Calculated properties

Q: What does transition-state theory on r2SCAN+rVV10 (no better than guessing on published processes) give for the initial uptake of HfCl4 after the inhibitor benzaldehyde (100 Pa; a full layer wherever it stays) on bare W(110) versus amorphous SiO2 with 4.1 OH per nm² (precursor at 10 Pa) (remark: this method missed its lab check on sticking probabilities; first steps on ideal surfaces, not a film's selectivity; one patch of a glass that a learned potential made; the limits are for a further step that takes 1 s or no time; the slab has a lower form; this approach missed its lab check on selectivity; uptake on W(110) is rough)?
A: The lower limit of log10 of the uptake rate on W(110) over that on SiO2 (250 °C) is -1.5, the lower limit of log10 of the uptake rate on W(110) over that on SiO2 (350 °C) is -4.1, the upper limit of log10 of the uptake rate on W(110) over that on SiO2 (250 °C) is 0.0 and the upper limit of log10 of the uptake rate on W(110) over that on SiO2 (350 °C) is 0.0.